At the r2SCAN+D4 level, the rhombohedral Bi2Se3(01-15) surface shows an ionization potential (IP) of 5.0 eV. At the r2SCAN level, MnFeB (Ima2) shows a total magnetic moment per atom of 1.6 Bohr magnetons per atom. According to r2SCAN, tetragonal KPtSn3 (I4mm) has a total magnetic moment per atom of 0.0 Bohr magnetons per atom. At the LDA level, the tetragonal As2BaOTi2(113) surface (P4/mmm) shows a work function of 3.7 eV. At the r2SCAN+rVV10, against HSE06's band edges level, Cr on In's site in InGa4Sb5 (R3m) shows an acceptor ionization energy of 0.31 eV and a deepest defect energy level (above the VBM or below the CBM, whichever is closer) of 0.14 eV. At the r2SCAN level, tetragonal FeGa4Mn3 (P4/mmm) shows a shear modulus G of 65 GPa and a Young modulus of 163 GPa. At the r2SCAN level, hexagonal Cd2Dy (P6/mmm) shows a B_0 of 62 GPa. At the r2SCAN level, the tetragonal PbPd5Sb(100) surface (P4/mmm) shows a surface energy σ of 1.1 J/m^2. According to r2SCAN, the monoclinic N4ScZr4(201) surface (C2/m) has a work function of 3.1 eV. According to r2SCAN, Zr63Ru (Im-3m) (remark: the magnetic order is undecided) has a total magnetic moment per atom of 0.0 Bohr magnetons per atom. At the RPBE level, the orthorhombic Cu5Ga7Sc(001) surface (Imm2) (remark: on the ScGa4 side of (001), C next to Sc, H to Ga and Sc) shows a RPBE energy barrier for dissociative chemisorption of CH4(g) of 1.549 eV, a RPBE transition-state energy for CH4 dissociation of 1.55 eV and a final-state energy E_FS for CH4 dissociation (adjacent fragments, RPBE) of 1.37 eV. According to r2SCAN, the tetragonal BeS5Zn4(101) surface (I-4m2) has a surface energy σ of 0.7 J/m^2.